a shorted capacitor of wurtzite Al0.75Y0.25N (0001) between N-ended TaN(111) electrodes, 8 cation planes thick, ordered alloy with zigzag chains of the rarer cation, rock-salt TaN strained to fit the film, abrupt single-domain model, planes counted from the interface that the polarization points away from / r2SCAN+rVV10 (remark: not checked against measurements; the electrode is strained by up to 7.8%; an electrode reconstructed) / out-of-plane polar displacement of cations relative to anions in cation layer 7 0.57 Å / out-of-plane polar displacement of cations relative to anions in cation layer 8 0.59 Å
Cu(111)/wz-Al<sub>0.86</sub>Sc<sub>0.14</sub>N(0001)/Cu(111) heterostructure under short-circuit conditions, 8-cation-plane alloy film, zigzag-chain minority-cation order, Cu (fcc) strained to match, abrupt contacts, single-domain state, planes indexed from the contact P points away from / r2SCAN+rVV10 (remark: not checked against measurements) / out-of-plane polar displacement of cations relative to anions in cation layer 7 0.55 Å / out-of-plane polar displacement of cations relative to anions in cation layer 8 0.60 Å